Computed values

formula  symmetry  case  experiment  method  calculated band-gap energy [eV]
B6P  R-3m  -  band gap = 3.3 eV (300 K, indirect)  revPBE  2.48
rock-salt chromium nitride  Fm-3m, #225  structure relaxed at the r²SCAN level  -  r²SCAN0  2.61
Ba2ZnWO6 (barium zinc tungstate)  Fm-3m, #225  structure relaxed at the r²SCAN level  -  G0W0 from r²SCAN  4.80
half-Heusler LiCdP  F-43m  on the r2SCAN structure  band gap = 1.3 eV (half-Heusler)  evGW0  1.50